First-principles data

r2SCAN predicts that gallium oxide (Ga2O3) (Pbcn) has an energy difference ΔE with respect to the C2/m phase of 69.27 meV atom⁻¹. SevenNet-0 (machine-learned potential) gives ordered Mg0.5Zn0.5O (R-3m) an energy difference ΔE with respect to the C2/m phase of 3.50 meV atom⁻¹. MACE-MPA-0 (machine-learned potential) gives fluorite-type silica an energy difference ΔE with respect to the C2/m phase of 924.4 meV atom⁻¹. LDA predicts that Ba5Mg (P4/mmm) (remark: doubtful: it includes the strain energy of another functional's geometry) has an energy difference ΔE with respect to the C2/m phase of 4.10 meV atom⁻¹. AM05 gives YZnIn (P-6m2) (remark: doubtful: it includes the strain energy of another functional's geometry) an energy difference ΔE with respect to the C2/m phase of 3.49 meV atom⁻¹. rSCAN gives chromium diarsenide (CrAs2) (Pnnm) (remark: not the ground state; doubtful: it includes the strain energy of another functional's geometry) an energy difference ΔE with respect to the C2/m phase of -188.8 meV atom⁻¹. r2SCAN gives KCl2 (Fm-3m) (remark: doubtful: it includes the strain energy of another functional's geometry) an energy difference ΔE with respect to the C2/m phase of 379.9 meV atom⁻¹. LDA predicts that titanium disulfide (TiS2) (Pa-3) (remark: doubtful: it includes the strain energy of another functional's geometry) has an energy difference ΔE with respect to the C2/m phase of 99.25 meV atom⁻¹.